DFT results

gas-phase dissociative ionization e⁻ + LaEt2(OH) → LaEt(OH)⁺ (rearranged) + C2H5 + 2 e⁻ by B2GP-PLYP-D3(BJ)//ωB97X-D3(BJ) (remark: not checked against measurements) -> thermochemical onset at 0 K 7.33 eV